amorphous SiO2 with 4.1×10¹⁴ OH/cm², reaction O-[C4H12NSi]* + Zr(NMe2)4 → O-Zr(NMe2)3* + [C4H12NSi]NMe2 (Zr(NMe2)4 = tetrakis(dimethylamido)zirconium) at a full inhibitor layer of bis(dimethylamino)dimethylsilane (bound by SiMe2(NMe2)2 + H* → SiC4H12N* + C2H7N; 2.1 per nm²), 1.45 nm² supercell, gas pressure 10 Pa by transition-state theory on ωB97M-V//r2SCAN+rVV10 (remark: not checked against measurements; an unconfirmed saddle; one patch of a glass that a learned potential made; the slab has a lower form; with estimated vibrations) -> log10[k(250 °C)/s⁻¹] for the adsorbed precursor state reacting -6.5